At the r2SCAN+rVV10//rev-vdW-DF2 level, the surface reaction COH_ads → CO_ads + H_ads on single-crystal Rh(211) (remark: the same calculation in rev-vdW-DF2 missed its lab check; the slab's lower magnetic state isn't used) shows a transition-state energy relative to the adsorbed reactant of 0.35 eV.

According to r²SCAN, Ir (Fm-3m) (under uniaxial strain perpendicular to (110), in-plane lattice parameters fixed) has a lowest phonon frequency at 6% tensile strain (small-supercell wavevectors, translational modes excluded, negative if imaginary) of 1.89 THz and a lowest phonon frequency at 9% tensile strain (small-supercell wavevectors, translational modes excluded, negative if imaginary) of 0.43 THz.

According to PBE0-D3(BJ)//ωB97X-D3(BJ), gaseous SiMe3I (name: iodotrimethylsilane) (remark: not checked against measurements; the ion is at best metastable) has an anion VDE (anion is a weakly bound complex of fragments) of 2.98 eV.

According to r2SCAN+rVV10, tetrakis(dimethylamido)molybdenum adsorbed on Si(100)-(2×1), with one H on each dimer atom (1.18 nm² cell) (remark: not checked against measurements; an electron probably moves on adsorption) has a molecular adsorption energy (negative if bound) of -0.73 eV.

At the PBEsol level, the band of the bend of OH bonded to two Hf (the lower in wavenumber of 2 such; one mode per cell) at the reacting site before the step O-H* + SiMe2(NMe2)2 → O-SiMe2(NMe2)* + HNMe2 on hydroxylated monoclinic HfO2(-111), with 2.3 terminal OH and 2.3 bridging OH per nm² (1.3 nm² cell) (remark: not checked against measurements; rough, from few k-points) shows an IIR per cell (in-plane, x + y) of 150 km/mol.

At the scalar-relativistic r2SCAN level, the isolated neutral Be–Ca diatomic system (lowest-energy state found, classical scattering from the repulsive branch, as a function of c.m. collision energy) (remark: not checked against measurements) shows a σMT(E = 100 eV) of 1.94 Å², a σMT(E = 300 eV) of 0.924 Å², a σMT(E = 1000 eV) of 0.354 Å² and a σMT(E = 3000 eV) of 0.128 Å².

At the r²SCAN level, a Zn atom (bonded to 5 O; to 3 O without the defect; 2.26 Å from the defect) at an O vacancy holding one H (charge +1; as H on metal; the missing O was bonded to 1 In and 3 Zn; nearest metals Zn at 1.9 Å, Zn at 2.3 Å, In at 2.6 Å, Zn at 2.9 Å and Ga at 3.2 Å) in InGaZnO4 quenched into the amorphous state at 270 K ps⁻¹ (remark: not checked against measurements; a learned potential made the glass; includes a lasting rearrangement of the glass; without the cell's charged background, about 0.2 eV higher per unit of positive charge; with the core hole its sign may differ) shows an initial-state zinc 1s core-electron binding energy minus its mean value in the film without defects of -0.28 eV and an initial-state contribution to the Zn 1s binding energy shift, referenced to the same atom with no defect present of -0.98 eV.

At the transition-state theory on HSE06-D3(BJ)//r2SCAN+rVV10 with a CCSD(T) cluster correction level, the reaction SiH4(g) → SiH3* + H* (dissociative adsorption) at two bonded surface atoms (bare Ge and bare Ge) on H/Si(110) surface, H-covered everywhere but the reaction site (cell cross-section 1.25 nm² parallel to the surface) (remark: r2SCAN+rVV10 missed its lab check on barriers) shows a log10 k (s⁻¹) for barrier crossing from the adsorbed state, 800 °C of 7.9.

According to LAK ΔSCF on r2SCAN geometries, a Ga atom (with a share of the trapped electrons; neighbours O at 1.89, 1.95, 2.00 and 2.02 Å; nearest metal Ga at 2.57 Å; 1.74 Å from the defect) at an O vacancy (charge 0; the missing O was bonded to 3 Ga; nearest metals Ga at 1.6 Å, Ga at 1.7 Å, Ga at 2.4 Å, Ga at 2.8 Å and Zn at 3.1 Å) in amorphous gallium zinc oxide with an atomic Ga:Zn ratio of 2:1 (remark: not checked against measurements; a learned potential made the glass; includes a lasting rearrangement of the glass) has a Ga 2p BE shift vs. mean Ga BE of the defect-free film of -1.17 eV.

At the r2SCAN with semicore states level, an O atom (bonded to 4 In at 2.09 to 2.29 Å) in In-Ga-Zn oxide (amorphous, 2:1:1 metal atomic ratio) (non-defective cell, melt-quench realization 6) (remark: such values missed their lab check; a learned potential made the glass) shows a ¹⁷O quadrupole coupling C_Q (eQV_zz/h) of -1.85 MHz.

According to HSE06 (partly with r2SCAN force constants) + T-matrix and Boltzmann transport, substitutional Cl on the As site in ZB AsGa (charge q = 0, with off-site relaxation of Cl, n_def = 1×10²⁰ cm⁻³) (remark: the same calculation in r2SCAN missed its lab check; rough, as an atom is too loosely held to be harmonic) has a lattice thermal conductivity κL at 200 K of 16.5 W m⁻¹ K⁻¹, a lattice thermal conductivity κL at 400 K of 11.3 W m⁻¹ K⁻¹ and a lattice thermal conductivity κL at 600 K of 8.81 W m⁻¹ K⁻¹.

According to ωB97M-V/SMD//B3LYP-D4, the aqueous cleavage of the Zr-N bond of ZrF3-NHZr(OH)3 (a cluster model of the oxidised surface of a nitride of Zr) by F⁻ (3 further explicit waters, etchant at 1 mol/L, a path on which the metal first binds the new group) (remark: this method missed its lab check; the metal has fewer neighbors than in many solids, so may react far more easily than its film; the metal may hold too few waters; ωB97M-V's barriers on metals are below measured ones; forms with a further bridge, which can be much lower, were left out) has a free energy of activation ΔG_act (25 °C, max. rise from reactants or any prior minimum) of 84.0 kJ mol⁻¹ and a log10(k_Eyring/s⁻¹) per bond at 25 °C with 1 mol/L etchant of -1.9.